Computed values

amorphous Ta$_{2}$O$_{5}$ with 4.7 OH/nm², reaction O-H* + Hf(NMe2)4 → O-Hf(NMe2)3* + HNMe2 (Hf(NMe2)4 = tetrakis(dimethylamido)hafnium) at a full inhibitor layer of ethanol (bound by EtOH + OH* → C2H5O* + H2O; 4.7 per nm²), less one molecule per cell,, 1.27 nm² surface unit cell, gas-phase pressure of 10 Pa / transition-state theory on optB88-vdW//r2SCAN+rVV10 (remark: not checked against measurements; an upper limit; one patch of a glass that a learned potential made; the slab has a lower form; with estimated vibrations) / log10 of the probability of reaction per gas-surface collision at 250 °C 0.0
hydroxylated monoclinic ZrO$_{2}$ ($\bar{1}$11) surface with a bridging OH density of 4.5 nm⁻², reaction O-H* + MoO2Cl2 → O-MoO2Cl* + HCl at a full inhibitor layer of acetylacetone (enol) (bound by Hacac + OH* → C5H7O2* + H2O; 3.0 per nm²), less one molecule per cell,, 1.33 nm² surface unit cell, gas-phase pressure of 10 Pa / transition-state theory on rev-vdW-DF2//r2SCAN+rVV10 (remark: not checked against measurements; from a constrained structure, not a true saddle; the reference layer relaxed to a lower form; with estimated vibrations) / log10 of the probability of reaction per gas-surface collision at 400 °C 0.0
ligand-exchange pathway from SiF$_{4}$ + Al(C$_{2}$H$_{5}$)$_{3}$ to SiF$_{3}$CH$_{2}$CH$_{3}$ + Al(C$_{2}$H$_{5}$)$_{2}$F in the gas phase / transition-state theory with Eckart tunneling on ωB97M-V//ωB97X-D3(BJ) (remark: not checked against measurements) / log₁₀ reaction probability per collision (100 °C, high-pressure limit) -10.1 / log₁₀ reaction probability per collision (200 °C, high-pressure limit) -9.2 / log₁₀ reaction probability per collision (300 °C, high-pressure limit) -8.6 / log₁₀ reaction probability per collision (400 °C, high-pressure limit) -8.2
a-Si$_{3}$N$_{4}$ with 4.3 NH$_{2}$/nm² and 4.3 NH/nm², reaction N-H* + PCl3 → N-PCl2* + HCl, 1.16 nm² surface unit cell, gas-phase pressure of 10 Pa / transition-state theory on rev-vdW-DF2//r2SCAN+rVV10 (remark: this method missed its lab check on sticking probabilities; its edge-sharing tetrahedra may be unusually reactive; one patch of a glass that a learned potential made; the slab has a lower form) / log10 of the probability of reaction per gas-surface collision at 250 °C -0.3
gas-phase protolysis MoH2Cp2 + CH3OH → MoH(CH3O)Cp2 + H2 / transition-state theory with Eckart tunneling on ωB97M-V//ωB97X-D3(BJ) (remark: this method missed its lab check on rates) / log₁₀ reaction probability per collision (100 °C, high-pressure limit) -35.7 / log₁₀ reaction probability per collision (200 °C, high-pressure limit) -29.3 / log₁₀ reaction probability per collision (300 °C, high-pressure limit) -25.1 / log₁₀ reaction probability per collision (400 °C, high-pressure limit) -22.0
amorphous Al$_{2}$O$_{3}$ with 7.2 OH/nm², reaction Mo(C6H6)2 → Mo(C6H6)* + C6H6 at a full inhibitor layer of acetic acid (bound by AcOH + OH* → C2H3O2* + H2O; 5.4 per nm²), less one molecule per cell,, 1.11 nm² surface unit cell, gas-phase pressure of 10 Pa / transition-state theory on rev-vdW-DF2//r2SCAN+rVV10 (remark: not checked against measurements; a lower path may exist; a structure isn't fully relaxed; an unconfirmed saddle; one patch of a glass that a learned potential made; the reference layer relaxed to a lower form; the slab has a lower form; with estimated vibrations) / log10 of the probability of reaction per gas-surface collision at 250 °C -22.2
amorphous HfO$_{2}$ with 6.7 OH/nm², reaction O-[C4H12NSi]* + HfCp(OMe)3 → O-Hf(C5H5)(OMe)2* + [C4H12NSi]OMe (HfCp(OMe)3 = (cyclopentadienyl)trimethoxohafnium) at a full inhibitor layer of bis(dimethylamino)dimethylsilane (bound by SiMe2(NMe2)2 + H* → SiC4H12N* + C2H7N; 1.7 per nm²), 1.19 nm² surface unit cell, gas-phase pressure of 10 Pa / transition-state theory on r2SCAN+rVV10 (remark: not checked against measurements; no saddle was found; one patch of a glass that a learned potential made; the products lie above the transition state; with estimated vibrations) / log10 of the probability of reaction per gas-surface collision at 250 °C -11.2
ligand-exchange pathway from SnCl$_{2}$ + Si$_{2}$H$_{6}$ to SnHCl + SiH$_{3}$SiH$_{2}$Cl in the gas phase / transition-state theory with Eckart tunneling on ωB97M-V//ωB97X-D3(BJ) (remark: not checked against measurements) / log₁₀ reaction probability per collision (100 °C, high-pressure limit) -15.7 / log₁₀ reaction probability per collision (200 °C, high-pressure limit) -13.5 / log₁₀ reaction probability per collision (300 °C, high-pressure limit) -12.0 / log₁₀ reaction probability per collision (400 °C, high-pressure limit) -11.0
clean Ru(0001), reaction C3H8ClSi* + H2 → SiMe3Cl + H* at a full inhibitor layer of chlorotrimethylsilane (bound by SiMe3Cl → SiC3H8Cl* + ½ H2; 1.9 per nm²), 1.57 nm² surface unit cell, gas-phase pressure of 10 Pa / transition-state theory on rev-vdW-DF2//r2SCAN+rVV10 (remark: r2SCAN+rVV10 missed its lab check on layers' densities and losses; a barrierless path may exist; a higher saddle may lie on the way; some of the layer's molecules broke further as it was packed; the reference surface relaxed to a lower form; the surface rearranged as it relaxed) / log10 of the probability of reaction per gas-surface collision at 250 °C -5.8
amorphous WO3 with 4.1 OH per nm² (a model of tungsten's native oxide), reaction C2H3O2* + H2O → AcOH + OH* at a full inhibitor layer of acetic acid (bound by AcOH + OH* → C2H3O2* + H2O; 3.4 per nm²), 1.46 nm² cell, gas at 10 Pa / transition-state theory on rev-vdW-DF2//r2SCAN+rVV10 (remark: r2SCAN+rVV10 missed its lab check on layers' densities and losses; a higher saddle may lie on the way; one patch of a glass that a learned potential made) / log10 of the probability of reaction per gas-surface collision at 250 °C -13.9
gas-phase formation of SiHCl$_{2}$OOH and H$_{2}$ from SiH$_{2}$Cl$_{2}$ and H$_{2}$O$_{2}$ by protonolysis / transition-state theory with Eckart tunneling on ωB97M-V//ωB97X-D3(BJ) (remark: this method missed its lab check on rates) / log₁₀ reaction probability per collision (100 °C, high-pressure limit) -22.9 / log₁₀ reaction probability per collision (200 °C, high-pressure limit) -19.3 / log₁₀ reaction probability per collision (300 °C, high-pressure limit) -16.9 / log₁₀ reaction probability per collision (400 °C, high-pressure limit) -15.1
a-Si$_{2}$N$_{2}$O surface with 1.7 NH$_{2}$ nm⁻², 3.4 OH nm⁻² and 3.4 NH nm⁻², reaction O-H* + SiHCl3 → O-SiHCl2* + HCl, 1.18 nm² surface unit cell, gas-phase pressure of 10 Pa / transition-state theory on ωB97M-V//r2SCAN+rVV10 (remark: r2SCAN+rVV10 missed its lab check on sticking probabilities; its edge-sharing tetrahedra may be unusually reactive; one patch of a glass that a learned potential made; the slab has a lower form) / log10 of the probability of reaction per gas-surface collision at 250 °C -4.6
gas-phase ligand exchange Cu(iPr-amd) + Al(CH3)3 → Cu(CH3) + Al(iPr-amd)(CH3)2, iPr-amd: N,N'-diisopropylacetamidinate / transition-state theory with Eckart tunneling on ωB97M-V//ωB97X-D3(BJ) (remark: not checked against measurements; in ωB97M-V at 300 °C it's limited by collisions, so only an upper bound; overstated, as the saddle lies below the reactants) / log₁₀ reaction probability per collision (100 °C, high-pressure limit) 0.0 / log₁₀ reaction probability per collision (200 °C, high-pressure limit) 0.0 / log₁₀ reaction probability per collision (300 °C, high-pressure limit) 0.0 / log₁₀ reaction probability per collision (400 °C, high-pressure limit) 0.0
gas-phase reaction SiCl3(CH2CH2CH3) + HOSiH2OSiH2OH → SiCl2(CH2CH2CH3)(OSiH2OSiH2OH) + HCl, path: proton relay through the neighboring OH; second reactant: a molecular model of a pair of neighbouring silanols; surface modeled: silica / transition-state theory with Eckart tunneling on ωB97M-V//ωB97X-D3(BJ) (remark: not checked against measurements; the direct proton transfer may be lower; part of the path wasn't followed, so the barrier may be higher) / log₁₀ reaction probability per collision (100 °C, high-pressure limit) -16.6 / log₁₀ reaction probability per collision (200 °C, high-pressure limit) -14.9 / log₁₀ reaction probability per collision (300 °C, high-pressure limit) -13.7 / log₁₀ reaction probability per collision (400 °C, high-pressure limit) -12.8
clean Co(0001), reaction Mo(C6H6)2 → C12H11Mo* + H* (by C-H scission), 0.84 nm² surface unit cell, gas-phase pressure of 10 Pa / transition-state theory on rev-vdW-DF2//r2SCAN+rVV10 (remark: this method missed its lab check on sticking probabilities; a higher saddle may lie on the way; a structure isn't fully relaxed; crowded by its periodic images) / log10 of the probability of reaction per gas-surface collision at 250 °C 0.0
the gas-phase ligand exchange Rh(cod)Cp + AlH3 → RhH(cod) + AlH2Cp, cod: 1,5-cyclooctadiene / transition-state theory with Eckart tunneling on ωB97M-V//ωB97X-D3(BJ) (remark: not checked against measurements; in ωB97M-V at 300 °C it's limited by the products' separation, so only an upper bound; one step's saddle wasn't found in DFT) / log₁₀ reaction probability per collision (100 °C, high-pressure limit) -15.2 / log₁₀ reaction probability per collision (200 °C, high-pressure limit) -11.5 / log₁₀ reaction probability per collision (300 °C, high-pressure limit) -9.1 / log₁₀ reaction probability per collision (400 °C, high-pressure limit) -7.4